Compound, Case, Method, Remark, log₁₀(D / cm² s⁻¹) in charge state +1 at 100 °C, log₁₀(D / cm² s⁻¹) in charge state +1 at 200 °C, log₁₀(D / cm² s⁻¹) in charge state +1 at 300 °C
H at an interstitial site in amorphous InGaZnO₄ formed by cooling at 270 K/ps, "168-atom supercell, sample 1", r2SCAN + transition-state theory, "a learned potential made the glass; the activation energy is too high, to judge by measurements", -18.1, -14.5, -12.1